Simulation summary

## O vacancy with added H near the interface of amorphous HfO2 on monolayer WSe2, in the amorphous HfO2, 2.0 Å away from interface 1
HISS results
remark: one site in one model; shallow levels aren't counted; the passivant doesn't stay bonded at the defect; a nearby site is lower; a lower state of another sort isn't counted; includes a wider rearrangement of the stack
equilibrium charge state at EF = E_VBM of monolayer WSe2: 3 e
equilibrium charge state (EF at the 1L-WSe2 CBM): 1 e